First-principles data

ZnBe2N2 (P42/nmc, No. 137) | r2SCAN meta-GGA | density 4.41 g/cm3 | decomposition energy ΔEd (compound minus competing phases) 4 meV per atom | cohesive energy (E_coh) 4.55 eV per atom